Computed values

Within GFN1-xTB (tight binding), Ge5Si7C4 in Pm (-1% uniaxial strain along [001]) (remark: doubtful: so small a gap may close between the k-points) is found to have a calculated VBM–CBM gap of 0.07 eV.